Calculated properties

Task: estimate the r2SCAN+D3(BJ) result for a two-dimensional structure of AsP (space group No. 156) (thickness 1 layer) (remark: doubtful).
Answer: CBM depth below vacuum 4.18 eV

Q: What does HISS+SOC give for a (010) slab of ordered PbSe0.6Te0.4 (space group No. 71) (9.4-Å-thick slab)?
A: The CBM depth below vacuum is 4.44 eV.

Task: estimate the HSE06 hybrid DFT result for the (100) surface of Ga5P3As2 (space group Imm2) (5.9 Å film).
Answer: CBM depth below vacuum 4.71 eV

Task: estimate the LAK result for a sheet of InSiS3.
Answer: CBM depth below vacuum 4.22 eV

Task: estimate the r2SCAN meta-GGA result for the (100) surface of CaHfS3 (space group Pnma) (13.9 Å film).
Answer: CBM depth below vacuum 4.20 eV

Task: estimate the BEEF-vdW result for the (11-20) surface of Cd2Zn3S2Se3 (space group R3m) (4.0 Å film).
Answer: CBM depth below vacuum 3.91 eV

Task: estimate the r2SCAN meta-GGA result for a (111) slab of PtTl2Cl6 (space group No. 225) (16.8-Å-thick slab).
Answer: CBM depth below vacuum 5.14 eV

Task: estimate the TASK result for a (001) slab of ullmannite-type IrSbSe (12.4-Å-thick slab).
Answer: CBM depth below vacuum 4.21 eV

Q: What does PBEsol+D3(BJ) give for neutral antisite Se on the Te sublattice (site 1 of 4) in a sheet of BiSbTe2Se (supercell size: 20 atoms) (remark: doubtful)?
A: The CBM depth below vacuum is 4.82 eV.

Task: estimate the HSE06 hybrid DFT result for a (110) slab of Al2GaP3 (space group No. 20) (5.2-Å-thick slab).
Answer: CBM depth below vacuum 3.86 eV

Task: estimate the r2SCAN+D3(BJ) result for a sheet of WMo4S10 (space group Cm) (2 layers) (remark: doubtful).
Answer: CBM depth below vacuum 4.37 eV

Task: estimate the DFT-LDA result for a (010) slab of Ag2SiSeTe2 (space group No. 36) (7.4-Å-thick slab).
Answer: CBM depth below vacuum 4.36 eV

Q: What does rVV10 give for a sheet of MgGeF4 (space group P1) (2 layers)?
A: The CBM depth below vacuum is 2.20 eV.

Task: estimate the BEEF-vdW result for a (10-10) slab of In2S (space group No. 157) (11.4-Å-thick slab).
Answer: CBM depth below vacuum 4.20 eV

Task: estimate the TM result for the (010) surface of MgCd2STe2 (space group Imm2) (19.9 Å film).
Answer: CBM depth below vacuum 4.04 eV

Q: What does r2SCAN meta-GGA give for the (10-10) surface of Cd2HgO3 (space group R-3m) (5.9 Å film)?
A: The CBM depth below vacuum is 4.86 eV.